Calculated properties

crystal; space group; method; result
KLiN2H4S2O6; P21; DFT (r2SCAN); elastic modulus c46 -1.7 GPa
SrHfGe2O7; C2; DFT (r2SCAN); elastic modulus c46 20.4 GPa
MnHf(AsO4)2; I-4m2; r²SCAN+U and HSE06; "elastic modulus c11 273 GPa; elastic modulus c12 64.9 GPa; elastic modulus c13 120 GPa; elastic modulus c33 381 GPa; elastic modulus c44 75.1 GPa; elastic modulus c66 33.4 GPa"
half-Heusler HfCoSb; F-43m; DFT (r2SCAN); "elastic modulus c11 301 GPa; elastic modulus c12 79.3 GPa; elastic modulus c44 80.7 GPa"
dehydrated K-natrolite (K2Al2Si3O10); -; DFT (r2SCAN); "elastic modulus c44 18.0 GPa; elastic modulus c55 16.4 GPa; elastic modulus c66 36.4 GPa"
Ba4BiAsO; I4mm; r²SCAN+rVV10 and r²SCAN; "elastic modulus c11 65.8 GPa; elastic modulus c12 27.1 GPa; elastic modulus c13 22.0 GPa; elastic modulus c33 63.9 GPa; elastic modulus c44 17.3 GPa; elastic modulus c66 24.8 GPa"
MnFeV4O12; C2; r²SCAN+U and HSE06; elastic modulus c46 2.1 GPa
silver tetraiodozincate; Pmn2_1; r²SCAN+rVV10 and r²SCAN; "elastic modulus c44 5.9 GPa; elastic modulus c55 5.7 GPa; elastic modulus c66 5.2 GPa"
Ca2ZnAs2; Cmc21; DFT (r2SCAN); "elastic modulus c44 29.6 GPa; elastic modulus c55 41.4 GPa; elastic modulus c66 41.9 GPa"
RbIO2F2; Pca21; DFT (r2SCAN); "elastic modulus c44 11.9 GPa; elastic modulus c55 7.2 GPa; elastic modulus c66 10.3 GPa"
ZnMoTeO6; P2_12_12; r²SCAN+rVV10 and r²SCAN; "elastic modulus c11 178 GPa; elastic modulus c12 83.6 GPa; elastic modulus c13 36.3 GPa; elastic modulus c22 156 GPa; elastic modulus c23 19.8 GPa; elastic modulus c33 87.6 GPa"
monocalcium aluminate; P2_1; DFT (r2SCAN); "elastic modulus c44 49.9 GPa; elastic modulus c55 62.5 GPa; elastic modulus c66 45.3 GPa; elastic modulus c15 12.8 GPa; elastic modulus c25 -2.3 GPa; elastic modulus c35 5.8 GPa"